Computed values

[one-shot HSE06 on r2SCAN+rVV10 orbitals and geometries] a free-standing (111) film of 5 cation layers cut from non-polar orthorhombic (Pbcn) HfO2, indexed on a 4.9 × 5.7 × 5.2 Å cell, bare (remark: not checked against measurements): surface energy (mean of both faces) = 1.35 J/m², energy relative to the bulk monoclinic (P21/c) phase = 472.4 meV per cation, energy of the crystal that it was cut from relative to the bulk monoclinic (P21/c) phase = 65.4 meV per cation
[r2SCAN+rVV10] a free-standing (101) film of 5 cation layers cut from tetragonal (P42/nmc) Hf0.5Zr0.5O2, indexed on a 3.6 × 3.6 × 5.2 Å cell, Hf and Zr in alternate planes, with 1 HF taken up on each face per 45 Å² cell (remark: not checked against measurements): surface energy (mean of both faces, relative to the crystal and free HF at 0 K) = 0.65 J/m², energy relative to the bulk monoclinic (P21/c) phase and free HF at 0 K = 277.1 meV per cation, energy of the crystal that it was cut from relative to the bulk monoclinic (P21/c) phase = 94.9 meV per cation, energy change from the bare film (per HF taken up, negative if favorable) = -2.419 eV
[r2SCAN on r2SCAN+rVV10 geometries] a free-standing (010) film of 6 cation layers cut from polar orthorhombic (Pca21) ZrO2, polar axis c, at -3% biaxial strain, bare (remark: not checked against measurements): surface energy (mean of both faces, relative to the equally strained crystal) = 1.84 J/m², energy relative to the bulk monoclinic (P21/c) phase without strain = 623.7 meV per cation, energy of the equally strained crystal that it was cut from relative to the bulk monoclinic (P21/c) phase without strain = 140.4 meV per cation, magnitude of the difference between its faces' vacuum levels = 0.03 eV